First-principles data

ZnO (space group #186) (wurtzite structure, in biaxial tension in (0001), equal strains in the plane, free along its normal) was studied in RPBE, where its mean in-plane true stress (at 0.8% biaxial strain) equals 1.58 GPa, its mean in-plane true stress (at 2% biaxial strain) equals 3.80 GPa, its mean in-plane true stress (at 4% biaxial strain) equals 7.06 GPa, its mean in-plane true stress (at 6% biaxial strain) equals 9.69 GPa, its mean in-plane true stress (at 7.6% biaxial strain) equals 10.9 GPa and its mean in-plane true stress (at 8% biaxial strain) equals 11.0 GPa.
Within RPBE, SiC (space group #216) (in biaxial tension in (100), equal strains in the plane, free along its normal) is found to have a mean in-plane true stress (at 24% biaxial strain) of 47.8 GPa, a mean in-plane true stress (at 26% biaxial strain) of 48.5 GPa, a mean in-plane true stress (at 28% biaxial strain) of 48.7 GPa, a mean in-plane true stress (at 29% biaxial strain) of 47.9 GPa and a mean in-plane true stress (at 30% biaxial strain) of 43.5 GPa.